We ran r²SCAN+U on K₂CaNiF₆ in #225 and found that its average K Bader charge is 0.90 e, its average Ca Bader charge is 1.65 e, its average Ni Bader charge is 1.49 e and its average F Bader charge is -0.82 e.

We ran r²SCAN+rVV10 on Ba₄TiBi₄ in #218 and found that its average Ba Bader charge is 1.30 e, its average Ti Bader charge is 1.21 e and its average Bi Bader charge is -1.60 e.

We ran r²SCAN on Cu₃Zn₂ in #43 and found that its average Cu Bader charge is -0.13 e and its average Zn Bader charge is 0.19 e.

When HgAlICl₄ in #12 is calculated with r²SCAN+rVV10, the average Hg Bader charge is 0.69 e, the average Al Bader charge is 2.46 e, the average I Bader charge is -0.08 e and the average Cl Bader charge is -0.77 e.

When C₆H₂₂N₄O₁₆P₄Zn₄ in #2 is calculated with r²SCAN+rVV10, the average N Bader charge is -1.14 e, the average H Bader charge is 0.28 e, the average Zn Bader charge is 1.40 e, the average C Bader charge is 0.28 e, the average P Bader charge is 3.87 e and the average O Bader charge is -1.53 e.

We ran r²SCAN on Ti8Ir7Al15 in Imm2 and found that its average Ti Bader charge is 1.26 e, its average Ir Bader charge is -4.71 e and its average Al Bader charge is 1.53 e.

When Sc₂FeAl in #123 is calculated with r²SCAN, the average Sc Bader charge is 1.35 e, the average Fe Bader charge is -1.51 e and the average Al Bader charge is -1.20 e.

We ran r²SCAN+rVV10 on KLaHgSe3 in Cmcm and found that its average K Bader charge is 0.83 e, its average La Bader charge is 1.85 e, its average Hg Bader charge is 0.20 e and its average Se Bader charge is -0.96 e.